Task: estimate the DFT (r2SCAN) result for Ti2GaN (titanium gallium nitride) (space group R3m, no. 160).
Answer: unscreened Drude plasma frequency ħω_p 3.78 eV, minimum unscreened plasma energy over polarizations 2.76 eV, lowest plasmon energy 15.53 eV, solar absorptance at zero transmittance 46 %, luminous transmittance of a 10 nm thick film 24 % and hyperbolic bandwidth 0.00 eV

Task: estimate the DFT (r2SCAN) result for Hf4AlC2Bi (space group P-6m2, no. 187).
Answer: spectral reflectance R(λ) at 450 nm 42 %, spectral reflectance R(λ) at 550 nm 52 %, spectral reflectance R(λ) at 633 nm 53 % and spectral reflectance R(λ) at 650 nm 55 %

Task: estimate the DFT (r2SCAN) result for the Sc-Ru-Cu compound Sc2RuCu2 (space group I4/mmm, no. 139).
Answer: bulk modulus B_0 126 GPa

Task: estimate the r2SCAN+rVV10 result for PaTe3 (protactinium telluride) (space group P21/m, no. 11).
Answer: n(Pa 6d) per atom summed over filled states 2.9, n(Pa 5f) per atom summed over filled states 1.7, occupied Pa 5f band center relative to the Fermi level -1.25 eV, n(Te 5s) per atom summed over filled states 1.7, occupied Te 5s band center relative to the Fermi level -11.07 eV and n(Te 5p) per atom summed over filled states 4.1

Q: What does DFT (r2SCAN) give for the V-Mo-Ir compound V6Mo5Ir (space group Immm, no. 71)?
A: The volume is 14 Å³/atom.

Task: estimate the DFT (r2SCAN) result for the La-Au-Sn compound LaAuSn (space group P63mc, no. 186).
Answer: DOS(E_F) 0.11 per eV per atom

Task: estimate the DFT (r2SCAN) result for AgCuS (space group Pnma).
Answer: n(Ag 4d) per atom summed over filled states 9.8, mean energy of the filled silver 4d states measured from the valence band edge -4.70 eV, n(Cu 3d) per atom summed over filled states 9.7, mean energy of the filled copper 3d states measured from the valence band edge -2.64 eV, n(S 3p) per atom summed over filled states 4.9 and mean energy of the filled sulfur 3p states measured from the valence band edge -4.58 eV

Task: estimate the hybrid DFT (HSE06) result for CrNpCl6 (chromium neptunium chloride) (space group C2/m, no. 12).
Answer: calculated direct gap E_g^dir 1.31 eV

Q: What does DFT (r2SCAN) give for K2NaCdF6 (potassium sodium cadmium fluoride) (space group P21/c, no. 14)?
A: The volume is 16 Å³/atom.

Q: What does DFT (r2SCAN) give for Li2AuBi (space group F-43m)?
A: The L* (CIELAB colour) is 69, the colour parameter a* is 2, the CIE b* is -5 and the metric chroma C*_ab is 5.

Q: What does DFT (r2SCAN) give for the Nb-Mo-Rh compound Nb5Mo4Rh (space group P4/mmm, no. 123)?
A: The shear modulus is 75.2 GPa, the Young's modulus E is 203 GPa, the Poisson coefficient is 0.35, the ρ is 9.53 g/cm^3, the bulk modulus is 226 GPa and the universal elastic anisotropy (A_U) is 0.64.

Q: What does DFT (r2SCAN) give for Pt5GaP (platinum gallium phosphide) (space group P4/mmm, no. 123)?
A: The bulk modulus B_0 is 237 GPa.

Q: What does hybrid DFT (HSE06) give for VHg3O2F6 (space group C2/m, no. 12)?
A: The largest sphere-integrated V moment magnitude is 0.79 μB.

Q: What does DFT (r2SCAN) give for the Ac-Ni-Cu compound AcNi3Cu2 (space group P6/mmm, no. 191)?
A: The E_form is -0.2 eV/atom.

Q: What does DFT (r2SCAN) give for the Nb-Co compound NbCo3 (space group R-3m, no. 166)?
A: The logarithmic derivative of the magnetic moment with respect to volume is 1.55 and the bulk modulus is 237 GPa.

Q: What does hybrid DFT (HSE06) give for Ca3SiH2 (space group Cmcm, no. 63)?
A: The calculated band gap is 0.8 eV.

Task: estimate the DFT (r2SCAN) result for K2Si4O9 (space group P-1, no. 2).
Answer: ⟨V_Bader⟩(K) 20.7 Å^3, ⟨V_Bader⟩(Si) 2.8 Å^3 and ⟨V_Bader⟩(O) 18.5 Å^3

Task: estimate the DFT (r2SCAN) result for Ca2ZnF6 (calcium zinc fluoride) (space group P21/c, no. 14).
Answer: E_form -3.6 eV/atom

Task: estimate the hybrid DFT (HSE06) result for BaYF5 (barium yttrium fluoride) (space group C2/c, no. 15).
Answer: calculated direct gap E_g^dir 9.58 eV and calculated electronic band gap E_g with SOC included 9.57 eV

Task: estimate the r2SCAN+U result for MnSn2TeO8 (space group Cmmm).
Answer: principal component of the electric field gradient at the tellurium site 11.6 ×10²¹ V/m² and tellurium electric field gradient (EFG) asymmetry parameter 0.16

Q: What does DFT (r2SCAN) give for Li3Sc3TcO8 (lithium scandium technetium oxide) (space group R-3m, no. 166)?
A: The E_form is -2.9 eV/atom.

Task: estimate the r2SCAN+rVV10 result for Ba2Ir2GeSi (space group P4mm).
Answer: logarithmic derivative of the magnetic moment with respect to volume -2.40 and bulk modulus 25.1 GPa

Q: What does DFT (r2SCAN) give for the La-Al compound LaAl4 (space group I4/mmm, no. 139)?
A: The L* (CIELAB colour) is 81, the colour parameter a* is 3, the CIE b* is -4 and the metric chroma C*_ab is 5.

Task: estimate the r2SCAN+U result for NiIrSbO6 (space group P42nm).
Answer: n(Ni 3d) per atom summed over filled states 8.2, mean energy of the filled nickel 3d states measured from the valence band edge -2.75 eV, n(Ir 5d) per atom summed over filled states 6.4, mean energy of the filled iridium 5d states measured from the valence band edge -3.92 eV, n(Sb 5s) per atom summed over filled states 0.7 and mean energy of the filled antimony 5s states measured from the valence band edge -8.79 eV